Calculated properties

P replacing In near the interface of Al<sub>2</sub>O<sub>3</sub> on In-terminated InP(001) (interface 1, upper (001) surface of InP, cation-terminated, adjoining Al<sub>2</sub>O<sub>3</sub>: site 3.0 Å within InP, bonded to 4 P) was studied in r2SCAN (remark: one site in one model; one charge is only metastable; includes a wider rearrangement of the stack; not converged with the cell's size; the same calculation in HSE06 missed its lab check), where its (+1/0) charge transition level above the VBM of InP equals -0.03 eV.